First-principles data

Compound & System & Method & Remark & Solution energy relative to bulk In [eV] & Solution energy with a gas-phase In atom as reference [eV] \\
\hline
additional indium atom in the amorphous WO$_{3}$ matrix & charge state q = +3, electron chemical potential at midgap, average over the cells' most stable sites & PBEsol on r²SCAN geometries & not checked against measurements; a learned potential made the glass; the glass settled further in some cells & -4.23 & -6.96 \\